Calculated properties

Compound & Space group & Method & Volume [Å³/atom] \\
\hline
TaCoRh & C2/m & BEEF-vdW & 14.2 \\
ZnPb3S3Se & R3m & HSE & 24.4 \\